{"compound": "Ba3O8Ta2", "space_group": "R-3m, rhombohedral", "method": "r²SCAN", "theoretical band gap [eV]": 5.2}
{"compound": "BaBi3Cs3Mg2", "space_group": "Pmmn, orthorhombic", "method": "HSE06", "theoretical band gap [eV]": 1.1}
{"compound": "Cl5Tl3Zn", "space_group": "Fm-3m, cubic", "method": "HSE06", "theoretical band gap [eV]": 4.4}
{"compound": "Li3GaBr4", "space_group": "Pm-3m", "method": "HSE06", "theoretical band gap [eV]": 1.1}
{"compound": "SrTa2O6", "space_group": "P-31m", "method": "HSE06", "theoretical band gap [eV]": 6.1, "experiment": "SrTa2O6 (orthorhombic, Pnma): band gap 4.4 eV"}
{"compound": "RhSSn", "space_group": "P21/c, monoclinic", "method": "r²SCAN", "theoretical band gap [eV]": 0.2}
{"compound": "B6CrMo2", "space_group": "P6/mmm, hexagonal", "method": "r²SCAN", "theoretical band gap [eV]": 0.0}
{"compound": "Br2Cl3Cs3", "space_group": "P4/mmm, tetragonal", "method": "r²SCAN", "theoretical band gap [eV]": 2.7}
{"compound": "PdRu2V", "space_group": "P63/mmc, hexagonal", "method": "r²SCAN", "theoretical band gap [eV]": 0.0}
{"compound": "AgB2CuS4", "space_group": "R3, rhombohedral", "method": "HSEsol", "theoretical band gap [eV]": 3.0}
{"compound": "B2HLiO4", "space_group": "P1, triclinic", "method": "r2SCANh", "theoretical band gap [eV]": 7.2}
{"compound": "cesium pentazolate", "space_group": "I4cm, tetragonal", "method": "HSE06", "theoretical band gap [eV]": 7.3}
{"compound": "MnI2·2H2O", "space_group": "Cm, monoclinic", "method": "r2SCAN+rVV10", "theoretical band gap [eV]": 3.1}
{"compound": "CaMn3Te4", "space_group": "Fdd2, orthorhombic", "method": "r2SCAN+rVV10", "theoretical band gap [eV]": 1.1}
{"compound": "Fe2LiO6W", "space_group": "Fdd2, orthorhombic", "method": "r2SCAN+U", "theoretical band gap [eV]": 1.3}
{"compound": "S2ScTeTm", "space_group": "Pmmn, orthorhombic", "method": "HSE06", "remark": "4f levels left out", "theoretical band gap [eV]": 2.0}
{"compound": "Be2PdPt", "space_group": "P21, monoclinic", "method": "HSE06", "theoretical band gap [eV]": 0.0}
{"compound": "Cl4Cs2I2Sn", "space_group": "I4/mmm, tetragonal", "method": "DD-r2SCANH with spin-orbit coupling", "theoretical band gap [eV]": 3.1}
{"compound": "AcFS2Sr", "space_group": "P4/nmm, tetragonal", "method": "HSE06", "theoretical band gap [eV]": 2.9}
{"compound": "Rb2S4SbSc", "space_group": "R-3m, rhombohedral", "method": "HSE06", "theoretical band gap [eV]": 1.8}
{"compound": "rubidium peroxide", "space_group": "I41/amd, tetragonal", "method": "HSE06", "theoretical band gap [eV]": 1.5}
{"compound": "C4Cs3Cu", "space_group": "R-3m, rhombohedral", "method": "r²SCAN", "theoretical band gap [eV]": 3.0}
{"compound": "As4Cd2HgLa2", "space_group": "P3m1, trigonal", "method": "HSE06", "theoretical band gap [eV]": 0.0}
{"compound": "lithium triborate", "space_group": "C2, monoclinic", "method": "evGW0", "theoretical band gap [eV]": 10.9, "experiment": "LiB3O5 (Pna21): band gap 7.75 eV (298 K, direct)"}
{"compound": "CsF3Ga", "space_group": "Fm-3m, cubic", "method": "HSE06", "theoretical band gap [eV]": 5.5}
{"compound": "Ba2CdP2", "space_group": "Cmc21, orthorhombic", "method": "HSE06", "theoretical band gap [eV]": 1.4}
{"compound": "Ba3O5V", "space_group": "I4/mcm, tetragonal", "method": "PBE", "theoretical band gap [eV]": 0.0}
{"compound": "HgCd2I6", "space_group": "F222", "method": "PBE", "theoretical band gap [eV]": 2.4}
{"compound": "IrNdP", "space_group": "I41md, tetragonal", "method": "HSE06", "remark": "4f levels left out", "theoretical band gap [eV]": 0.0}
{"compound": "Li2CuInAs2", "space_group": "I-42d", "method": "HSE06", "theoretical band gap [eV]": 0.7}
{"compound": "As2GeMgMn4", "space_group": "Aem2, orthorhombic", "method": "r²SCAN", "theoretical band gap [eV]": 0.7}
{"compound": "Hg4CdO5", "space_group": "C2", "method": "DD-r2SCANH with spin-orbit coupling", "theoretical band gap [eV]": 2.6}